First-principles data

## α-quartz SiO$_{2}$, Hf substitutional on Si neighboring a Hf substitutional on Si, charge -1, spin 1/2, about C1 symmetry, nucleus: Hf with 4 O at 1.93 to 1.96 Å, part of the defect, 3.04 Å from the atom with the most spin
r2SCAN on HSE06 geometries results
∫(ρ↑ − ρ↓) dV over the atom's Voronoi cell: 0.242 electrons

## surface reaction Ir(CH$_{2}$CHCHCH$_{2}$)(ads) + O(ads) → Ir(ads) + CH$_{2}$CHCH(CH$_{2}$)O(ads) on Ir(100)
harmonic transition-state theory on RPBE//rev-vdW-DF2 results
remark: the saddle is only one stage's, and another may be higher; DFT didn't follow the whole path
base-10 logarithm of the per-site forward rate constant in s⁻¹ at 200 °C and unit coverages: -8.4
base-10 logarithm of the per-site forward rate constant in s⁻¹ at 300 °C and unit coverages: -4.8
base-10 logarithm of the per-site forward rate constant in s⁻¹ at 400 °C and unit coverages: -2.3
log10 of the backward rate constant in site⁻¹ s⁻¹ at 300 °C and unit coverages: 3.2

## non-crystalline In–Ga–Zn oxide with [In]:[Ga]:[Zn] = 1:4:1, Ga atom (bonded to 4 O; to 5 O without the defect; 2.23 Å from the defect) at an O vacancy (charge +2; the missing O was bonded to 1 In and 3 Ga; nearest metals Ga at 2.1 Å, Ga at 2.2 Å, Ga at 2.3 Å, In at 2.5 Å and Ga at 3.1 Å)
DFT-r2SCAN results
remark: such values missed their lab check; a learned potential made the glass; includes a lasting rearrangement of the glass
⁷¹Ga quadrupole coupling constant (C_Q): 11.6 MHz
quadrupole asymmetry parameter η: 0.89

## β-Si$_{3}$N$_{4}$(0001) surface terminated with 6.0 NH$_{2}$ and 6.0 NH per nm², band of the N-H stretch of hydrogen-bonded NH2 bonded to Hf and Si (one mode per cell) at the reacting site before the step N-HfCl3* + N2H4 → N-HfCl2(NHNH2)* + HCl (earlier: HfCl4 binds at N-H and loses Cl as HCl), slab model with a cell area of 1.5 nm²
r2SCAN+rVV10 results
remark: such values missed their lab check in r2SCAN+rVV10; rough for a hydrogen-bonded group
anharmonic frequency (Morse estimate): 3144 cm⁻¹

## reaction Hdmap* → dmap* + H* on Al/Cu-terminated η2-CuAl(001) (axes b < c < a), Hdmap: 1-dimethylamino-2-propanol, dmap: 1-dimethylamino-2-propoxide
harmonic transition-state theory on optB88-vdW//rev-vdW-DF2 results
remark: the same calculation in rev-vdW-DF2 missed its lab check on barriers
log10 of the forward rate coefficient in s⁻¹ at 200 °C: 12.0
log10 of the forward rate coefficient in s⁻¹ at 300 °C: 12.1
log10 of the forward rate coefficient in s⁻¹ at 400 °C: 12.2
log10 of the backward rate constant in site⁻¹ s⁻¹ at 300 °C and unit coverages: 0.1
log10 of the reaction probability per incident gas molecule at 300 °C: 0.0

## zinc-blende ZnS, S antisite on the Zn site, μ$_{tot}$(q = +2) = 0 μB, μ$_{tot}$(q = +1) = 1 μB
HISS results
remark: the spin is unsure; a lower electronic state was found; such values missed their lab check
spectral width of the emission at T = 0 K (e⁻ capture, initial q = +2): 0.31 eV

## amorphous Ga-Zn oxide (Ga:Zn = 2:1), O atom (neighbours Ga at 1.86 Å (which has 5 O), Ga at 1.87 Å (4 O), Ga at 1.94 Å (4 O)), defect-free, quenched sample 3, 1 eV broadening, energy scale calibrated to ZnO's measured peak
r2SCAN with half a core hole results
remark: not checked against measurements; a learned potential made the glass
O K-edge absorption cross section at the 1st of 3 peaks: 1.13 Mb
O K-edge XANES peak height (absolute cross section, 2nd of 3 peaks): 1.24 Mb
peak absorption cross section σ$_{peak}$ at the oxygen K edge (3rd peak out of 3): 0.56 Mb

## the reaction SiH3Cl* → SiH2Cl* + H* on Si-terminated NiSi2(111) precovered with 15.6 Ni per nm², 1.15 nm² cell
rev-vdW-DF2 results
remark: this method missed its lab check on clean surfaces' barriers
forward activation barrier from the adsorbed reactant: 0.14 eV
reverse activation barrier from the separately adsorbed products: 0.17 eV
E$_{TS}$ − E(gas-phase reactant): -1.66 eV

## a single In adatom on Os(0001)
transition-state theory on PBEsol with r2SCAN+rVV10's prefactor results
remark: the same calculation in r2SCAN+rVV10 missed its lab check on barriers; only a scale, as the barrier is under 3 kT
k$_{hop}$ per path along the easiest direction (T = 100 °C): 8.2e+10 s⁻¹
k$_{hop}$ per path along the easiest direction (T = 250 °C): 1.8e+11 s⁻¹
k$_{hop}$ per path along the easiest direction (T = 400 °C): 2.9e+11 s⁻¹

## luzonite-type Ga$_{3}$AlAs$_{4}$, La substitutional on Al, ordered phase of the alloy
DD-RSH-CAM results
remark: this charge state isn't settled
La–As nearest-neighbour bond length for charge +1: 2.80 Å
La dopant offset from the lattice site at q = +1: 0.71 Å
La–As nearest-neighbour bond length for charge 0: 2.78 Å
La dopant offset from the lattice site at q = 0: 1.08 Å

## h-BN (space group P6$_{3}$/mmc), B antisite on the N site neighboring an Al substitutional on B, at the experimental lattice parameters, charge state 0
DFT-r2SCAN results
remark: such values missed their lab check
N 1s binding energy shift relative to defect-free bulk in the initial-state approximation (single atom 2.1 Å from the defect centre): -0.83 eV
N 1s binding energy shift relative to defect-free bulk in the initial-state approximation (single atom 2.2 Å from the defect centre): -0.91 eV
N 1s ΔBE (initial state, defective minus perfect crystal, 2-atom average at 2.7 Å from the defect center): -0.38 eV
N 1s binding energy shift relative to defect-free bulk in the initial-state approximation (single atom 2.9 Å from the defect centre): 0.05 eV
initial-state N 1s ΔBE referenced to the defect-free host (1 atom, distance to defect center 3.0 Å, algebraic minimum over 2 nonequivalent sites at that distance): -0.01 eV
N 1s BE(defective) − BE(pristine), initial state only, single atom, higher-valued of 2 kinds of site at 3.0 Å from the defect centre: 1.54 eV

## Mg substituting for Hf in a stack of amorphous HfO$_{2}$ sandwiched between TiN(001) electrodes, d = 2.4 Å from the electrode's outermost plane, interface 1, 1 N + 5 O coordination, 8.6×10¹³ cm^-2
DFT-r2SCAN results
remark: one site in one model
number of electrons transferred from the defect to the electrode (Bader): -0.88
closest-neighbor bond length of the Mg atom, to O: 1.970 Å
Bader partial charge of Mg: 1.76 e

## 4H-SiC, Cl substitutional on C neighboring a B substitutional on Si, 4H polytype, charge +2, on the Si site with 4 C at 1.88 to 1.89 Å and the C site with 4 Si at 1.88 to 1.90 Å, atom: B with 3 C at 1.64 to 1.65 Å, part of the defect
DFT-r2SCAN results
net Bader charge on B in the ground state: 1.80 e

## the gas-phase protolysis AlH(CH3)2 + H2O2 → AlH(CH3)(OOH) + CH4
PBE0-D3(BJ)//ωB97X-D3(BJ) results
remark: the same calculation in ωB97M-V missed its lab check on activation energies
activation enthalpy ΔH‡ at 298 K for the singlet pathway from isolated reactants: -16.2 kJ mol⁻¹

## hydroxylated m-HfO$_{2}$($\bar{1}$11) with terminal and bridging OH coverages of 2.3 and 2.3 nm⁻², C atom (in C8H19N2OW; bonded to 3 H and C; one of 6 alike) of the adsorbed product of the step O-W(NtBu)2(NMe2)* + H2O → O-W(NtBu)2(OH)* + HNMe2 (earlier: W(NtBu)2(NMe2)2 binds at O-H and loses NMe2 as HNMe2), surface coverage 0.76 nm⁻²
r2SCAN+rVV10 results
remark: the product may have lower forms
d(C–H): 1.09 Å
d_C-C: 1.53 Å
vertical offset Δz from the highest non-H atom of the pre-adsorption surface: 3.0 Å

## O vacancy close to the SiO$_{2}$/Al$_{0.25}$Ga$_{0.75}$N interface for the two polar orientations of Al$_{0.25}$Ga$_{0.75}$N, 1.0 Å into amorphous SiO$_{2}$ from interface 1 (metal-polar Al$_{0.25}$Ga$_{0.75}$N(0001)/SiO$_{2}$)
DFT-HSE06 results
remark: one site in one model; shallow levels aren't counted; includes a wider rearrangement of the stack
stable charge state q at E$_{F}$ = E$_{V}$ (Al$_{0.25}$Ga$_{0.75}$N): 2 e